[ωB97M-V//ωB97X-D3(BJ)] the gas-phase ligand exchange PtCl2(CO)2 + BH3 → PtHCl(CO)2 + BH2Cl: κ_Eckart (highest TS, 100 °C) = 1, κ_Eckart (highest TS, 200 °C) = 1, κ_Eckart (highest TS, 300 °C) = 1, κ_Eckart (highest TS, 400 °C) = 1
[ωB97M-V//ωB97X-D3(BJ)] exchange reaction WF6(g) + Zn(C2H5)2(g) → W(C2H5)F5(g) + Zn(C2H5)F(g): κ_Eckart (highest TS, 100 °C) = 1, κ_Eckart (highest TS, 200 °C) = 1, κ_Eckart (highest TS, 300 °C) = 1, κ_Eckart (highest TS, 400 °C) = 1
[ωB97M-V//ωB97X-D3(BJ)] gas-phase silylation Mo(CH2CHCH2)Cp(CO)2 + Si2H6 → Mo(SiH3)Cp(CO)2 + SiH3CH2CHCH2: κ_Eckart (highest TS, 100 °C) = 1.1, κ_Eckart (highest TS, 200 °C) = 1.1, κ_Eckart (highest TS, 300 °C) = 1, κ_Eckart (highest TS, 400 °C) = 1
[ωB97M-V//ωB97X-D3(BJ)] the gas-phase ligand exchange MoO2F2 + AlH(CH3)2 → MoH(O)2F + Al(CH3)2F: κ_Eckart (highest TS, 100 °C) = 1, κ_Eckart (highest TS, 200 °C) = 1, κ_Eckart (highest TS, 300 °C) = 1, κ_Eckart (highest TS, 400 °C) = 1
[ωB97M-V//ωB97X-D3(BJ)] gas-phase abstraction pathway from SiH2Cl2 + CH3 to SiHCl2 + CH4: κ_Eckart (highest TS, 100 °C) = 2, κ_Eckart (highest TS, 200 °C) = 1.5, κ_Eckart (highest TS, 300 °C) = 1.3, κ_Eckart (highest TS, 400 °C) = 1.2
[ωB97M-V//ωB97X-D3(BJ)] the gas-phase ligand exchange Mo(CH2CHCH2)Cp(CO)2 + SiH2Cl2 → MoCpCl(CO)2 + SiH2ClCH2CHCH2: κ_Eckart (highest TS, 100 °C) = 1, κ_Eckart (highest TS, 200 °C) = 1, κ_Eckart (highest TS, 300 °C) = 1, κ_Eckart (highest TS, 400 °C) = 1
[ωB97M-V//ωB97X-D3(BJ)] gas-phase reaction SiCl(CH3)3 + Si(NH2)(OSiH3)3 → Si(CH3)3(NHSi(OSiH3)3) + HCl, second reactant: a molecular model of an amino group on oxide; surface modeled: silicon oxynitride: κ_Eckart (highest TS, 100 °C) = 1, κ_Eckart (highest TS, 200 °C) = 1, κ_Eckart (highest TS, 300 °C) = 1, κ_Eckart (highest TS, 400 °C) = 1
[ωB97M-V//ωB97X-D3(BJ)] the gas-phase oxidative addition Ru(Me-amd)2(CO) + NH3 → RuH(Me-amd)2(NH2)(CO), Me-amd: N,N'-dimethylacetamidinate: κ_Eckart (highest TS, 100 °C) = 1.2, κ_Eckart (highest TS, 200 °C) = 1.1, κ_Eckart (highest TS, 300 °C) = 1.1, κ_Eckart (highest TS, 400 °C) = 1.1